First-principles data

Compound	Symmetry	Case	Functional	Remark	Electronic DOS in a window of about ±0.2 eV centered on the Fermi energy [states/eV per atom]
tungsten titanium oxide (WTiO₄)	P2₁2₁2, orthorhombic	(100) surface plane, 7.0-Å-thick slab	LDA	doubtful: the average over energy may be far from the value at the Fermi level itself, and can even change the other way	0.568
Zr₄PtCu intermetallic	-	slab cut parallel to the (100) plane, thickness ≈ 10 Å	MS-B86bl	-	1.117